First-principles data

We ran LDA+SOC on MgLaScCd [F-43m] and found that its average DOS within approximately ±0.2 eV of the Fermi level is 1.276 states/eV per atom and its average v_F is 2.284 10⁵ m/s.
We ran HSE06 on HgPb3S3Se [Pmmm] and found that its average DOS within approximately ±0.2 eV of the Fermi level is 0.029 states/eV per atom.
We ran HSE06 on Ge2S2SeTe [P3m1, no. 156] (remark: doubtful: it includes the strain energy of another functional's geometry) and found that its heat of formation is -0.1 eV/atom.
We ran PBEsol on FrMnBr2Cl [Cmcm, no. 63] (remark: not the ground state) and found that its magnetic moment per atom is 1.0 Bohr magnetons per atom.